DFT results

## trilayer with MoS2 outer layers, a WS2 middle layer and an AbA BaB AbA arrangement, stacking written from the bottom layer up, anion sites capitalized, lattice mismatch fully accommodated by strain
rev-vdW-DF2 with spin-orbit coupling results
remark: not checked against measurements
absolute Γ-point VBM position (referenced to the vacuum above): -5.520 eV
fraction of the VBM probability density in layer 1 from the bottom: 18 %
fraction of the VBM probability density in layer 2 from the bottom: 64 %
fraction of the VBM probability density in layer 3 from the bottom: 18 %
E_C − E_vac,top at 0.53 of the Γ→K path: -4.484 eV
contribution of layer 1 from the bottom to the conduction band minimum: 29 %

## monolayer SnSe in the SnS structure, armchair strain: +4%, zigzag axis: fixed, ions relaxed, initial structure: polar
r2SCAN results
remark: not checked against measurements
VBM relative to the vacuum level above: -4.936 eV
CBM energy referenced to the top-surface vacuum level: -3.279 eV

## α-In2Se3-structured bilayer Ga2Se3 with cation coordination 4-6-6-4 and site sequence AbBcA BaCcB from bottom to top, stacking order: bottom → top, anions: uppercase
rev-vdW-DF2 with spin-orbit coupling results
remark: not checked against measurements
vacuum-aligned VBM (top-side vacuum, at fractional distance 0.33 from Γ to M): -4.994 eV
fraction of the VBM probability density in layer 1 from the bottom: 74 %
fraction of the VBM probability density in layer 2 from the bottom: 26 %
conduction band minimum at Γ relative to the top vacuum level: -4.312 eV
contribution of layer 1 from the bottom to the conduction band minimum: 46 %
contribution of layer 2 from the bottom to the conduction band minimum: 54 %

## 2L WSe2 (3R, AbA/BcB), P_⊥ = 8 GPa, sites bottom → top, anions uppercase
r2SCAN+rVV10 results
remark: not checked against measurements
absolute Γ-point VBM position (referenced to the vacuum above): -4.853 eV
fraction of the VBM probability density in layer 1 from the bottom: 45 %
fraction of the VBM probability density in layer 2 from the bottom: 55 %
CB edge position (K point) vs. top vacuum level: -3.883 eV
contribution of layer 1 from the bottom to the conduction band minimum: 100 %
contribution of layer 2 from the bottom to the conduction band minimum: 0.00 %

## 5-layer stack of MoS2 in AbA CaC BcB CaC AcA stacking, stacking order: bottom → top, anions: uppercase
rev-vdW-DF2 results
remark: not checked against measurements
VBM relative to the vacuum level above: -5.543 eV
CBM energy referenced to the top-surface vacuum level: -4.601 eV

## AbA BaB-stacked van der Waals heterostructure of monolayer WSSe (Se-W-S, Se side down) on monolayer MoSe2, stacking written from the bottom layer up, anion sites capitalized, lattice mismatch fully accommodated by strain
optB86b-vdW results
remark: not checked against measurements
VBM relative to the vacuum level above: -5.853 eV
CBM energy referenced to the top-surface vacuum level: -4.700 eV

## bilayer of α-In2Se3 (fourfold side down) in AbBcA CaAbC stacking, stacking order: bottom → top, anions: uppercase
rev-vdW-DF2 results
remark: not checked against measurements; rough, as the gap is nearly or fully closed; a layer's own planes slip at some shifts, so it may keep its form only by symmetry
VBM relative to the vacuum level above: -6.480 eV
CBM energy referenced to the top-surface vacuum level: -6.517 eV

## monolayer GeS in the SnS structure, initially polar structure relaxed at -2% zigzag strain and fixed armchair cell length
PBEsol results
remark: not checked against measurements
VBM relative to the vacuum level above: -4.421 eV
CBM energy referenced to the top-surface vacuum level: -3.419 eV

## a stack of α-In2Se3-type In2S3 (fourfold side up), α-In2Se3-type In2S3 (fourfold side down) and α-In2Se3-type In2S3 (fourfold side down) (bottom to top) in AcBbA BaAcB AbBcA stacking, sites lettered from the bottom, anions in capitals
rev-vdW-DF2 results
remark: not checked against measurements; rough, as the gap is nearly or fully closed
VBM relative to the vacuum level above: -7.190 eV
CBM energy referenced to the top-surface vacuum level: -7.237 eV

## an antiparallel bilayer of PtS2 in AbC AcB stacking, under a vertical pressure of 8 GPa, sites lettered from the bottom, anions in capitals
optB86b-vdW results
remark: not checked against measurements
VBM relative to the vacuum level above: -5.598 eV
CBM energy referenced to the top-surface vacuum level: -4.797 eV

## 5-layer stack of InSe in AbbA CaaC AbbA CaaC AbbA stacking, stacking order: bottom → top, anions: uppercase
HSE06 on r2SCAN+rVV10 geometries results
remark: not checked against measurements
vacuum-aligned VBM (top-side vacuum, at fractional distance 0.09 from Γ to M): -5.876 eV
fraction of the VBM probability density in layer 1 from the bottom: 9 %
fraction of the VBM probability density in layer 2 from the bottom: 25 %
fraction of the VBM probability density in layer 3 from the bottom: 32 %
fraction of the VBM probability density in layer 4 from the bottom: 25 %
fraction of the VBM probability density in layer 5 from the bottom: 9 %

## an SnS-type monolayer of GeSe, at -2% biaxial strain, relaxed from a polar start
PBEsol results
remark: not checked against measurements
VBM relative to the vacuum level above: -3.951 eV
CBM energy referenced to the top-surface vacuum level: -3.431 eV